copper in Fm-3m, (100) cleavage through a layer of interstitial He, Γ_He = 3.92 nm⁻² (1 per 4 primitive 2D cells), cell charge q = 0, cleaved between atomic planes spaced by 1.79 Å
functional: r²SCAN
remark: not checked against measurements
change in the relaxed work of separation per He atom (its segregation energy from the crystal to the new surface, negative if it embrittles): -4.23 eV
relative change in the relaxed work of separation (from the pure crystal's): -76.3 %
relaxed work of separation (both faces together): 0.825 J/m²